Computed values

Crystal, Symmetry, System, Theory, Remark, Result
Zr2ZnIn, -, "thin film exposing the (100) face, thickness ≈ 11 Å, indexed as {110} in the underlying tetragonal cell", HSE06, -, work function Φ 3.92 eV
RhAuSn2, P-3m1, "Ni on the Rh site, 1 out of 9", r²SCAN+rVV10, -, D(E) averaged from about 0.4 eV below to about 0.4 eV above EF 0.429 states/eV per atom
SrPdAl3, I4mm, "(100) face, d_slab = 6.5 Å", r²SCAN+rVV10, -, work function Φ 3.53 eV
U2BiN2, I4/mmm, "(101) face, d_slab = 11.0 Å", PBEsol, -, E_surf 1.41 J m-2
InGaSSe, Pmn21, "(110) surface, 11.8 Å film", PBEsol, -, average nearest-neighbor distance ⟨dNN⟩ 2.414 Å; smallest interatomic separation 2.277 Å
spinel Mg2VO4, -, "Ti on the vanadium site, 1 out of 4", r2SCAN, -, substitutional energy -2.42 eV
Y3NiGa3Si2, P-62m, "(10-10) face, d_slab = 11.8 Å", HSE06, -, work function Φ 3.09 eV
AgBC4PN3, R3m, -, PET-MAD-S 1.6 (machine-learned potential), -, cell volume per atom 20.3 Å³ per atom
β-RbSiH3, -, -, PBEsol, -, K0 12 GPa
Mg2PbS3, P-3m1, "(11-20) surface, 7.6 Å film", HISS, -, IP 5.64 eV
C11b Cr2Al, -, "Be on the Al site, 1 out of 9", OFR2, -, substitutional energy 0.89 eV
VSn3S3Se5, Pm, "free-standing 2D crystal, 2-layer", r²SCAN+D3(BJ), -, D(E) averaged from about 0.2 eV below to about 0.2 eV above EF 0.189 states/eV per atom; degree of spin polarisation around EF 85.26 %; largest atomic spin magnetic moment 1.291 μB
TaTi9Rh6, Cm, far configuration, HSE06, -, D(E) averaged from about 0.4 eV below to about 0.4 eV above EF 0.574 states/eV per atom
Sc3Au2Cu, P4/mmm, "(101) surface, 6.3 Å film", HSE06, -, work function Φ 3.40 eV
IrBiSe, P2_13, -, LDA, -, onset of the high-absorption region (α ≥ 10/μm) 1.208 eV; R(589 nm) 51.38 %; refractive index at 589 nm 4.484; k at 589 nm 2.611; refractive index at 193 nm 1.462; k at 193 nm 2.296
Ti5Ga2Sn, Fmmm, "neutral Ti monovacancy (site 1 of 3), relative to the pure elements, supercell of 32 atoms", r2SCAN, doubtful: it includes the strain energy of another functional's geometry, ΔEf 2.10 eV
Ge2SnF8, C2/m, "free-standing 2D crystal, 3-layer", r²SCAN+rVV10, -, hole effective mass (harmonic mean over directions) 2.322 m0
NiAs-type NiPo, -, -, PBEsol, -, second-order elastic constant C13 79.01 GPa; second-order elastic constant C33 149.7 GPa; second-order elastic constant C44 40.42 GPa; Poisson's ratio (Hill) 0.341; polycrystalline longitudinal sound velocity 3.699 km/s; transverse acoustic velocity vT in polycrystalline form 1.816 km/s
Nb2WCrC2, P4mm, "(110) face, d_slab = 6.7 Å", HISS, -, theoretical Eg 0.00 eV
CoTeI, C2/m, -, r²SCAN+rVV10, -, CBM effective mass 0.51 m0
RbTl2F7, Cmmm, "(100) face, d_slab = 13.8 Å", r2SCAN, -, E_surf 0.33 J m-2
MgY3Ir2RhZn2, Amm2, "neutral Zn antisite on the Rh site, relative to the pure elements, supercell of 36 atoms", r²SCAN+SOC, doubtful: it includes the strain energy of another functional's geometry, ΔEf 1.24 eV
GaSb, I-4m2, "(100) face, d_slab = 5.5 Å", HSE06, doubtful, D(E) averaged from about 0.2 eV below to about 0.2 eV above EF 0.277 states/eV per atom
Sr8AuP5, I-4, "neutral Sr monovacancy (site 1 of 2), 28-site supercell", r2SCAN, doubtful, largest atomic spin magnetic moment 0.468 μB
Hf2Pt2S3Se5, Cm, "sheet, 2 layers", HSE06+D3, doubtful, IP 5.93 eV
Cs2TlVSe4, I-42m, "(100) face, d_slab = 12.7 Å", LDA, doubtful: it includes the strain energy of another functional's geometry, E_surf 0.23 J m-2
Ag3Al, P-6m2, "(11-20) face, d_slab = 5.8 Å", r2SCAN, doubtful, D(E) averaged from about 0.2 eV below to about 0.2 eV above EF 0.312 states/eV per atom
ThAsS, P4/nmm, "(100) face, d_slab = 9.9 Å", r2SCAN, -, average nearest-neighbor distance ⟨dNN⟩ 2.834 Å; height difference between the highest and lowest nuclei in the film 8.620 Å; smallest interatomic separation 2.748 Å
Ag3CuF8, R-3m, "Zn on the Cu site, 1 out of 4", PBEsol, doubtful, substitutional energy -1.97 eV
HfMoO4, Cmmm, "(100) face, d_slab = 10.0 Å", PBEsol+DMFT, -, largest long-lived d-shell local moment in the paramagnetic state 2.223 μB; largest instantaneous d-shell moment m_inst 2.540 μB
LaZnPO, P4/nmm, "(100) face, d_slab = 12.0 Å", HSE06, -, electron affinity χ 2.23 eV
Ti2In, I4/mmm, -, HSE06, -, D(E) averaged from about 0.4 eV below to about 0.4 eV above EF 0.585 states/eV per atom